DFT results

Task: estimate the r2SCAN result for a neutral Fe vacancy (V_{Fe}) in FeCaOSe (space group Pnma, no. 62) (32-atom simulation cell).
Answer: mean outward shift of the defect site's first shell of neighbours 0.274 Å and largest shift of a host atom 0.364 Å

Task: estimate the r2SCAN result for a neutral Mg-on-Sc antisite in MgSc2Al9 (space group P4/mmm) (48-atom cell).
Answer: mean outward shift of the defect site's first shell of neighbours -0.010 Å and largest shift of a host atom 0.023 Å

Task: estimate the r2SCAN result for a neutral Si vacancy (next to 3 Zn) in La2CuZnSi2 (space group P-6m2) (24-atom cell).
Answer: mean outward shift of the defect site's first shell of neighbours 0.034 Å and largest shift of a host atom 0.046 Å

Q: What does r2SCAN give for a neutral Cu-on-Au antisite in PtAu2Cu4 (space group I4/mmm) (28-atom cell)?
A: The mean outward shift of the defect site's first shell of neighbours is -0.068 Å and the largest shift of a host atom is 0.077 Å.

Task: estimate the PBEsol result for a neutral Mo vacancy (V_{Mo}) (site 2 of 4) in MoO₃ (space group P1, no. 1) (32-atom simulation cell).
Answer: mean outward shift of the defect site's first shell of neighbours -0.457 Å and largest shift of a host atom 2.369 Å

Task: estimate the r2SCAN result for a neutral Mg-on-Si antisite defect (Mg_{Si}) (site 2 of 3) in Mg₃GeSi₄N₈ (space group C2, no. 5) (32-atom simulation cell).
Answer: mean outward shift of the defect site's first shell of neighbours 0.257 Å and largest shift of a host atom 0.532 Å

Task: estimate the r2SCAN result for a neutral In-on-Ba antisite defect (In_{Ba}) in In₃ZnBa (space group I4mm, no. 107) (25-atom simulation cell).
Answer: mean outward shift of the defect site's first shell of neighbours -0.025 Å and largest shift of a host atom 0.092 Å

Q: What does r2SCAN+D3(BJ) give for a neutral In vacancy (V_{In}) (site 4 of 7) in GaIn₇Se₆S₂ (space group Pm, no. 6) (32-atom simulation cell)?
A: The mean outward shift of the defect site's first shell of neighbours is -0.371 Å and the largest shift of a host atom is 1.251 Å.

Task: estimate the r2SCAN result for a neutral Ge-on-Ni antisite defect (Ge_{Ni}) in Ni₄TiHf₂Ge₄ (space group Immm, no. 71) (33-atom simulation cell).
Answer: mean outward shift of the defect site's first shell of neighbours 0.051 Å and largest shift of a host atom 0.321 Å

Task: estimate the r2SCAN result for a neutral O vacancy (site 2 of 4) in MgZn6O7 (space group Imm2) (28-atom cell).
Answer: mean outward shift of the defect site's first shell of neighbours -0.140 Å and largest shift of a host atom 0.281 Å

Task: estimate the r2SCAN result for a neutral S-on-Sb antisite in Ag2SbBS4 (space group Pmn21) (32-atom cell).
Answer: mean outward shift of the defect site's first shell of neighbours 0.123 Å and largest shift of a host atom 1.252 Å

Q: What does r2SCAN give for a neutral Ti vacancy in Ti2Si3 (space group P63/mmc) (40-atom cell)?
A: The mean outward shift of the defect site's first shell of neighbours is -0.116 Å and the largest shift of a host atom is 0.195 Å.

Task: estimate the r2SCAN result for a neutral Pt-on-Rh antisite defect (Pt_{Rh}) in PtRh₂ScB (space group P4/mmm, no. 123) (30-atom simulation cell).
Answer: mean outward shift of the defect site's first shell of neighbours 0.034 Å and largest shift of a host atom 0.039 Å

Task: estimate the r2SCAN result for a neutral Ti-on-Nb antisite (next to 8 Nb) in TiTa2Nb5 (space group I4/mmm) (32-atom cell).
Answer: mean outward shift of the defect site's first shell of neighbours 0.016 Å and largest shift of a host atom 0.041 Å

Task: estimate the r2SCAN result for a neutral Ru vacancy (V_{Ru}) (12-fold site) in Ru₇Zr₄Si₆ (space group Im-3m, no. 229) (34-atom simulation cell).
Answer: mean outward shift of the defect site's first shell of neighbours -0.027 Å and largest shift of a host atom 0.078 Å

Task: estimate the r2SCAN result for a neutral In-on-Al antisite defect (In_{Al}) (site 1 of 2) in Al₂In₃Sb₅ (space group Cm, no. 8) (30-atom simulation cell).
Answer: mean outward shift of the defect site's first shell of neighbours 0.123 Å and largest shift of a host atom 0.137 Å

Q: What does r2SCAN give for a neutral Si vacancy (V_{Si}) (next to 1 Ge and 3 Si) in GeSi₂ (space group Pmna, no. 53) (24-atom simulation cell)?
A: The mean outward shift of the defect site's first shell of neighbours is -0.528 Å and the largest shift of a host atom is 2.121 Å.

Q: What does r2SCAN give for a neutral Zr-on-Hf antisite defect (Zr_{Hf}) in Zr₂HfS₆ (space group P-3m1, no. 164) (36-atom simulation cell)?
A: The mean outward shift of the defect site's first shell of neighbours is 0.018 Å and the largest shift of a host atom is 0.033 Å.

Q: What does r2SCAN give for a neutral Cd vacancy (V_{Cd}) (site 5 of 5) in Cd₅PbS₂Se₄ (space group Cm, no. 8) (36-atom simulation cell)?
A: The mean outward shift of the defect site's first shell of neighbours is 0.021 Å and the largest shift of a host atom is 0.666 Å.

Q: What does r2SCAN give for a neutral Ga vacancy (V_{Ga}) in GaCuLaMg (space group F-43m, no. 216) (32-atom simulation cell)?
A: The mean outward shift of the defect site's first shell of neighbours is -0.011 Å and the largest shift of a host atom is 0.095 Å.

Task: estimate the rVV10 result for a neutral P vacancy (V_{P}) in AsP (space group P3m1, no. 156) (36-atom simulation cell).
Answer: mean outward shift of the defect site's first shell of neighbours 0.027 Å and largest shift of a host atom 0.092 Å

Task: estimate the r2SCAN+D3(BJ) result for a neutral Bi vacancy (site 2 of 2) in InBi4Se7 (space group P-3m1) (36-atom cell).
Answer: mean outward shift of the defect site's first shell of neighbours 0.137 Å and largest shift of a host atom 0.222 Å

Task: estimate the r2SCAN result for a neutral Zn-on-Te antisite defect (Zn_{Te}) in Zn₃CdSe₃Te (space group R3m, no. 160) (32-atom simulation cell).
Answer: mean outward shift of the defect site's first shell of neighbours -0.125 Å and largest shift of a host atom 0.274 Å

Task: estimate the r2SCAN result for a neutral Sr vacancy (V_{Sr}) in PtIrSr₆ (space group P-31c, no. 163) (32-atom simulation cell).
Answer: mean outward shift of the defect site's first shell of neighbours 0.189 Å and largest shift of a host atom 0.399 Å